- rock-salt magnesia, B_Mg, charge 0, spin 1/2, about C3v symmetry, nucleus: O with 5 Mg at 1.96 to 2.06 Å, 2.76 Å from the atom with the most spin, mean of 3 alike: HSE ¹⁷O hyperfine coupling (A_xx + A_yy + A_zz)/3 -41.8 MHz, axial component of the ¹⁷O hyperfine tensor, (A∥ − A_iso)/2 -4.64 MHz, ¹⁷O C_Q 1.58 MHz, asymmetry of the EFG tensor 0.10, local spin population from Voronoi analysis 0.041 electrons, net s-electron spin within the atom's projector augmented-wave sphere 0.005 electrons
- Br–Bi pair (neutral atoms, isolated), μ < 0 if Bi is δ−, lowest-energy electronic solution found: scalar-relativistic r2SCAN electric dipole moment μ(r = 0.35 Å) -2.77 D, electric dipole moment μ(r = 0.4 Å) -0.94 D, electric dipole moment μ(r = 0.45 Å) 2.45 D, electric dipole moment μ(r = 0.5 Å) 1.90 D, electric dipole moment μ(r = 0.6 Å) -0.56 D, electric dipole moment μ(r = 0.7 Å) -3.36 D
- amorphous SiO2 of low density, one CO molecule, at one cell's bottleneck, in a ring of 8 Si and 8 O atoms, centred 2.76 Å from the nearest atom of the undisturbed glass, closest contact C to O 2.85 Å: rev-vdW-DF2 on r2SCAN+rVV10 geometries (remark: not checked against measurements; the glass is a bond-switching model) percolation barrier for permeation through the glass, measured from the free gas -0.05 eV, diffusion activation energy E_D (maximum along the most favourable pathway through the glass, measured from the most stable site) 0.25 eV
- In-Ga-Zn oxide (amorphous, 2:1:3 metal atomic ratio), O atom (bonded to 1 In, 1 Ga and 2 Zn at 1.86 to 2.20 Å) (the lower in coupling of 2 such), defect-free, melt-quenched sample 2: r²SCAN (remark: such values missed their lab check; a learned potential made the glass) ¹⁷O quadrupole coupling constant (C_Q) -2.57 MHz, asymmetry η_Q of the quadrupole coupling tensor 0.43
- hydrogenated amorphous silicon carbon nitride (SiCN:H) with 21 at.% H (model composition Si46N32C26H28), reaction Si-H + H2O → Si-OH + H2 of one molecule with one Si-H bond, one representative site: d(Si–H) = 1.49 Å, attacked Si neighbors 1 H + 1 N + 2 C, leaving H neighbors 1 Si: r2SCAN+rVV10 (remark: this method missed its lab check on reaction energies; the glass is a bond-switching model; other bonds change too; this glass's gap and easiest reactions may be those of defects) reaction free energy (25 °C, 1 bar of each gas, by-product in the gas phase) -0.96 eV, reaction free energy (400 °C, 1 bar of each gas, by-product in the gas phase) -0.84 eV, reaction free energy (900 °C, 1 bar of each gas, by-product in the gas phase) -0.74 eV
- rhombohedral perovskite LAO, Va_La–N_O, charge +2, C1 symmetry, atom: the defect's N, with 2 O and 1 La as neighbours: r²SCAN (remark: the structure may be metastable in r2SCAN; further local modes may be missing) Einstein wavenumber ν̃_E in the stiffest direction with the remaining atoms held fixed 960 cm^-1, middle principal Einstein frequency of the atom with the rest of the lattice held fixed 873 cm^-1, single-atom vibrational frequency in the softest direction with all other atoms frozen 383 cm^-1
- aqueous conversion of [Cu(S2O3)(H2O)3]⁻ (roughly seesaw, singlet, ligand bound by 1 S) to [Cu(S2O3)(H2O)]⁻ (linear, singlet, ligand bound by 1 S), balanced by liquid water; ligand, in any protonation state: thiosulfate: PBE0-D3(BJ)/SMD//B3LYP-D4 with no outer waters (remark: not checked against measurements) standard Gibbs energy difference (products − reactants) at 25 °C -4.8 kJ mol⁻¹
- interstitial Ba in a-SiN:H with 20 at.% H, charge state q = +1, lowest-energy site per supercell, averaged over supercells: r²SCAN (remark: the glass is a bond-switching model; charge or spin leaves the guest in some cells) q_Bader(Ba) 1.52 e, total magnetic moment 1 μB
- HBr adsorbed on the clean GaAs(110) surface, non-dissociative adsorption, θ = 0.74 nm⁻²: RPBE-D3//r2SCAN+rVV10 (remark: the same calculation in r2SCAN+rVV10 missed its lab check; at best metastable, as a reacted form is lower in r2SCAN+rVV10) adsorption energy E_ads (negative = exothermic) -0.30 eV
- 4H-SiC:Ga (P63mc, 1.56% of C sites, [Ga] = 7.6×10²⁰ cm⁻³), ordered array of neutral impurities on hexagonal (h) sites, 4 nearest-neighbor Si, pure host's r2SCAN lattice, local symmetry 3m, spin-orbit coupling neglected: r²SCAN (remark: not checked against measurements; another form is close in energy, and other methods may prefer it) theoretical mean energy of the majority-spin Ga p level in the gap (above the valence band edge) 0.80 eV, theoretical bottom of the majority-spin Ga p level in the gap (above the valence band edge) 0.56 eV, theoretical top of the majority-spin Ga p level in the gap (above the valence band edge) 1.05 eV, occupancy f of the majority-spin gap level with Ga p character 100 %, share on Ga of the majority-spin Ga p level in the gap 29 %
- Rh [Fm-3m], in tension along [210], other stresses relaxed: GGA-PBEsol tensile Cauchy stress σ at a strain of 1% 4.00 GPa, tensile Cauchy stress σ at a strain of 2.5% 9.43 GPa, tensile Cauchy stress σ at a strain of 5% 16.9 GPa, tensile Cauchy stress σ at a strain of 7.5% 22.0 GPa, tensile Cauchy stress σ at a strain of 8.8% 23.4 GPa, tensile Cauchy stress σ at a strain of 10% 24.1 GPa
- Mo(110), with half a layer of O in threefold hollows (2×1), one impact of a neutral 25 eV Ar atom, incident along the normal, aimed at a point 0.1 Å from the highest Mo atom, on a line that passes 1.77 Å from O 1.1 Å above the top and 1.78 Å from O 1.1 Å above the top, slab at 0 K, depths below the host's highest atom, negative above it: r2SCAN molecular dynamics (remark: one trajectory, not a mean) change in potential energy ΔU at t = 144.2 fs 11.76 eV, change in potential energy ΔU at t = 311.1 fs 7.77 eV
- transition state of the gas-phase insertion MoH2Cp2 + SiF2 → MoH(SiHF2)Cp2, on the singlet surface: ωB97X-D3(BJ) unsigned imaginary frequency ν_i 429 cm^-1, length of the additional H-Si bond between the two reactants 1.80 Å, bond order (Mayer) of the additional H···Si bonding interaction between the reactants 0.35, sum of Hirshfeld charges on the atoms of the first reactant 0.09 e
- gaseous Zn(EtCp)⁺, singlet, cation of: (ethylcyclopentadienyl)zinc: ωB97X-D3(BJ) distance from the Zn centre to the nearest ligand C atom 2.129 Å, longest center-to-ligand Zn–C distance 2.157 Å
- the gas-phase dissociation GeF(OH)3⁻ → Ge(OH)3 + F⁻: ωB97M-V//ωB97X-D3(BJ) (remark: not checked against measurements) ΔE of dissociation at 0 K 2.48 eV
- Ge_Si defect 4.4 Å beneath the Co/Si-terminated (100) surface of CoSi: BEEF-vdW on rescaled rev-vdW-DF2 geometries (remark: the same calculation in rev-vdW-DF2 missed its lab check on pure metals; the clean slab may be magnetic) E_f(Ge_Si) with respect to solid Ge and Si 1.04 eV